Computed values

- interstitial O near the interface of orthorhombic Hf0.5Zr0.5O2(100) on amorphous SiO2, 0.8 Å into the amorphous SiO2 from interface 2, bonded to 1 O + 1 Si at charge +2, bonded to 1 Hf + 2 Si at charge -2: HSE (remark: one site in one model; not converged with the cell's size; this method missed its lab check) U_eff = E(q+1) + E(q−1) − 2E(q) at q = -1 -1.13 eV
- cassiterite (tin dioxide), Ga-vacancy pair (Ga(Sn)–V(O)), spin-1/2 center with charge +2, near-Cs symmetry: DD-PBE0 on HSE06 geometries total spin population on the Ga atoms -0.01 electrons, total spin population on the O atoms 1.02 electrons, total spin population on the Sn atoms -0.01 electrons